{"compound": "Ir4Sb4TeS3", "space_group": "R3", "method": "HSE06", "density ρ [g cm⁻³]": 10.61, "nearest-neighbor distance averaged over all atoms [angstrom]": 2.507, "cell length a [angstrom]": 8.750, "lattice parameter c [angstrom]": 10.48, "average bond length from Te to its 4 closest atoms [angstrom]": 2.601, "average bond length from S to its 4 closest atoms [angstrom]": 2.503}
{"compound": "ordered Cd0.25Zn0.75S0.25Te0.75", "space_group": "Amm2", "method": "PBEsol", "density ρ [g cm⁻³]": 5.546, "nearest-neighbor distance averaged over all atoms [angstrom]": 2.502, "cell length a [angstrom]": 4.262, "b-axis lattice constant [angstrom]": 8.460, "lattice parameter c [angstrom]": 12.02, "average bond length from Zn to its 4 closest atoms [angstrom]": 2.576}
{"compound": "Y3PbGeSi2", "space_group": "P-1", "method": "r2SCAN", "density ρ [g cm⁻³]": 6.207, "nearest-neighbor distance averaged over all atoms [angstrom]": 2.680, "cell length a [angstrom]": 5.884, "b-axis lattice constant [angstrom]": 7.557, "lattice parameter c [angstrom]": 8.388, "average bond length from Ge to its 9 closest atoms [angstrom]": 3.058}
{"compound": "tantalum rhodium gold antimonide Ta12RhAuSb2", "space_group": "Pmm2", "method": "r2SCAN", "density ρ [g cm⁻³]": 15.79, "nearest-neighbor distance averaged over all atoms [angstrom]": 2.663, "cell length a [angstrom]": 5.226, "b-axis lattice constant [angstrom]": 5.228, "lattice parameter c [angstrom]": 10.45, "average bond length from Rh to its 12 closest atoms [angstrom]": 2.897}
{"compound": "Ga3SiCP3", "space_group": "Pm", "method": "r2SCAN", "density ρ [g cm⁻³]": 4.114, "nearest-neighbor distance averaged over all atoms [angstrom]": 2.169, "cell length a [angstrom]": 6.048, "b-axis lattice constant [angstrom]": 3.581, "lattice parameter c [angstrom]": 6.377, "∠(a, c) of the conventional cell [deg]": 90.34}
{"compound": "ordered Hf2Al0.5Ga0.5N", "space_group": "P2/m", "method": "r2SCAN", "density ρ [g cm⁻³]": 11.27, "nearest-neighbor distance averaged over all atoms [angstrom]": 2.399, "average bond length from Ga to its 12 closest atoms [angstrom]": 3.044, "average bond length from Al to its 12 closest atoms [angstrom]": 3.047}
{"compound": "NbPtS2TeSe", "space_group": "P1", "method": "r2SCAN+D3(BJ)", "density ρ [g cm⁻³]": 7.088, "nearest-neighbor distance averaged over all atoms [angstrom]": 2.456, "cell length a [angstrom]": 6.937, "b-axis lattice constant [angstrom]": 7.012, "lattice parameter c [angstrom]": 7.086, "average bond length from Se to its 3 closest atoms [angstrom]": 2.606}
{"compound": "Ba3Pd3Ga2SiGe6", "space_group": "Fmm2", "method": "r2SCAN", "density ρ [g cm⁻³]": 6.834, "nearest-neighbor distance averaged over all atoms [angstrom]": 2.714, "cell length a [angstrom]": 6.431, "b-axis lattice constant [angstrom]": 19.38, "lattice parameter c [angstrom]": 10.41, "average bond length from Si to its 5 closest atoms [angstrom]": 2.608}
{"compound": "ordered MgZr0.5Ti0.5O3", "space_group": "P21/c", "method": "HSE06", "density ρ [g cm⁻³]": 4.460, "nearest-neighbor distance averaged over all atoms [angstrom]": 1.983, "cell length a [angstrom]": 5.171, "b-axis lattice constant [angstrom]": 5.365, "lattice parameter c [angstrom]": 9.188, "∠(a, c) of the conventional cell [deg]": 124.0}
{"compound": "BaLaNiO4", "space_group": "Cmcm", "method": "r2SCAN", "density ρ [g cm⁻³]": 6.922, "nearest-neighbor distance averaged over all atoms [angstrom]": 2.120, "cell length a [angstrom]": 5.516, "b-axis lattice constant [angstrom]": 12.55, "lattice parameter c [angstrom]": 5.532, "average bond length from Ba to its 9 closest atoms [angstrom]": 2.715}
{"compound": "Cs2IrCl4IBr", "space_group": "I4mm", "method": "r2SCAN", "density ρ [g cm⁻³]": 4.582, "nearest-neighbor distance averaged over all atoms [angstrom]": 2.694, "cell length a [angstrom]": 7.802, "lattice parameter c [angstrom]": 9.605, "avg. NN distance (Br) [angstrom]": 2.493, "avg. NN distance (I) [angstrom]": 2.637}
{"compound": "In3Ga3PAs5", "space_group": "P1", "method": "r2SCAN", "density ρ [g cm⁻³]": 5.306, "nearest-neighbor distance averaged over all atoms [angstrom]": 2.480, "cell length a [angstrom]": 7.161, "b-axis lattice constant [angstrom]": 7.164, "lattice parameter c [angstrom]": 7.165, "average bond length from Ga to its 4 closest atoms [angstrom]": 2.457}